DFT results

compound; space group; functional; result
Y2Cu2Zn15; R-3m; r2SCAN meta-GGA; "plasma frequency 4.13 eV; rms Fermi velocity 5.15 ×10⁵ m/s; resistivity times mean free path 16.2 ×10⁻¹⁶ Ω m²; lowest plasma frequency 3.92 eV; highest plasma frequency 4.52 eV; resistivity times mean free path along best axis 13.6 ×10⁻¹⁶ Ω m²"
Cu₂CrS₄; P4̄2m, no. 111; HSE06 hybrid DFT; theoretical band gap 1.13 eV
La₂CoGeN; P2₁/m, no. 11; r2SCAN meta-GGA; "nearest neighbours (Co–N) 1.83 Å; nearest neighbours (Co–Ge) 2.38 Å; nearest neighbours (La–N) 2.42 Å"
ThRu₂SiC; Cmcm, no. 63; r2SCAN meta-GGA; "quadrupole coupling size (Ru) 58.6 MHz; highest NQR line (Ru) 16.7 MHz; field gradient Vzz (Si) 1.24 ×10²¹ V/m²; field gradient's asymmetry (Si) 0.14; field gradient Vzz (C) -2.67 ×10²¹ V/m²; field gradient's asymmetry (C) 0.23"
Li₄Y₃PuTe₈; R3̄m, no. 166; r2SCAN+rVV10 shifted to the HSE06 gap; "theoretical onset above band gap 0.14 eV; onset of direct absorption at 10 per μm 2.73 eV; direct absorption at 589 nm 5.2 per μm; efficiency of an ideal solar cell 0.5 μm thick by direct absorption 28.7 %"
MoTeSe; R3m, no. 160; r2SCAN+rVV10; bulk modulus 45 GPa
TlBaSrCa₂Cu₃O₉; Pm, no. 6; r2SCAN meta-GGA; magnetic moment 0.00 μB per atom
Sr3MgOs2O9; P-3m1; r2SCAN meta-GGA; "Neel temperature 489 K; mean field temperature 861 K; Curie Weiss temperature -1120 K; magnon bandwidth 175 meV; fastest magnon speed 70 km/s"
EuAuIn₄; Cmcm, no. 63; r2SCAN meta-GGA; "permittivity at 633 nm (ε1) -14; permittivity at 633 nm (ε2) 26"
Na₂AuP; Cmcm, no. 63; HSE06 hybrid DFT; "theoretical least direct gap 0.81 eV; theoretical band gap with spin-orbit coupling 0.67 eV; theoretical least direct gap with spin-orbit coupling 0.73 eV"
Ba₃SrTe₂O₉; P3̄m1, no. 164; r2SCAN meta-GGA; "mean Bader charge (Ba) 1.62 e; mean Bader charge (Sr) 1.59 e; mean Bader charge (Te) 2.77 e; mean Bader charge (O) -1.33 e"
Rb₆Br₅F; C2/m, no. 12; r2SCAN+rVV10; volume 36.6 Å³ per atom
Y₂C₂Se; C2/c, no. 15; r2SCAN meta-GGA; "reflectance (450 nm) 30 %; reflectance (550 nm) 36 %; reflectance (633 nm) 47 %; reflectance (650 nm) 48 %"
YRuAsO; P4/nmm; r2SCAN meta-GGA; "mean Bader charge (Y) 2.14 e; mean Bader charge (Ru) -0.24 e; mean Bader charge (As) -0.47 e; mean Bader charge (O) -1.43 e"
V₂Mn₄Al₃; P3̄m1, no. 164; r2SCAN meta-GGA; formation energy -0.34 eV per atom
NaTl₂CuF₈; P1̄, no. 2; r2SCAN+U; formation energy -2.10 eV per atom